DFT results

[DFT-r2SCAN] HfNb3C3 in I4_132: modulus of rigidity = 136 GPa, elastic modulus = 342 GPa
[r2SCAN+D4] NbTe2 in R3m: modulus of rigidity = 21 GPa, elastic modulus = 50 GPa
[DFT-r2SCAN] TlCu4Au3O12 in Im-3: modulus of rigidity = 87 GPa, elastic modulus = 227 GPa
[DFT-r2SCAN] Sc16Ge11Bi in P-4: modulus of rigidity = 51 GPa, elastic modulus = 128 GPa
[DFT-r2SCAN] β-disilver telluride: modulus of rigidity = 15 GPa, elastic modulus = 43 GPa
[DFT-r2SCAN] phenakite (beryllium orthosilicate): modulus of rigidity = 104 GPa, elastic modulus = 264 GPa [experiment: shear modulus 98.9 GPa (phenacite, single crystal, 298 K, isotropic average)]
[DFT-r2SCAN] Hf2C in P-3m1: modulus of rigidity = 65 GPa, elastic modulus = 171 GPa
[r2SCAN+U+rVV10] TiNbV2O9F in P4/n: modulus of rigidity = 51 GPa, elastic modulus = 117 GPa
[DFT-r2SCAN] LaWO4Cl in P2_1/c: modulus of rigidity = 34 GPa, elastic modulus = 88 GPa
[DFT-r2SCAN] K4Mo2O6S2·3H2O in C2/c: modulus of rigidity = 9 GPa, elastic modulus = 24 GPa
[DFT-r2SCAN] CsAlTe2 in C2/c: modulus of rigidity = 6 GPa, elastic modulus = 15 GPa
[DFT-r2SCAN] Ti3Pt2Au2C2 in R-3m: modulus of rigidity = 70 GPa, elastic modulus = 188 GPa